First-principles data

We ran r2SCAN on ZnBiO2F [P4mm] and found that its single-crystal elastic constant C11 is 154 GPa, its single-crystal elastic constant C12 is 102 GPa, its single-crystal elastic constant C13 is 37.7 GPa, its single-crystal elastic constant C33 is 66.5 GPa, its single-crystal elastic constant C44 is 16.6 GPa and its single-crystal elastic constant C66 is 85.0 GPa.
When SnScAgS3 [Cmcm] is calculated with r2SCAN, the single-crystal elastic constant C11 is 89.1 GPa, the single-crystal elastic constant C12 is 22.3 GPa, the single-crystal elastic constant C13 is 32.7 GPa, the single-crystal elastic constant C22 is 43.0 GPa, the single-crystal elastic constant C23 is 36.7 GPa and the single-crystal elastic constant C33 is 165 GPa.